Formula  Symmetry  System  Theory  Strain energy [meV atom⁻¹]  Average of the two in-plane principal stresses (tension taken as positive) [GPa]
ordered Mg$_{0.25}$Zn$_{0.75}$O  R3m  under biaxial strain of -1.5% in the (10$\bar{1}$0) plane, other dimensions fixed  rigid-ion Morse (force field)  5.540  -5.194